{"compound": "Al₂Cu₃O₆Sc", "space_group": "C2/m", "method": "DFT (PBEsol)", "mean distance from the Al site to its 6 nearest neighbours [Å]": 1.921}
{"compound": "AlCl₄Cu", "space_group": "P2/m", "method": "PBE+D3(BJ)", "mean distance from the Al site to its 6 nearest neighbours [Å]": 2.352}
{"compound": "AlBr₂Cl₂Cu", "space_group": "Cm", "system": "constrained to the CuGaCl₂Br₂ lattice", "method": "PBE+D3(BJ)", "mean distance from the Al site to its 6 nearest neighbours [Å]": 2.450}
{"compound": "ordered Al₀.₅In₀.₅GaO₃", "space_group": "Cm", "method": "DFT (PBEsol)", "mean distance from the Al site to its 6 nearest neighbours [Å]": 1.960}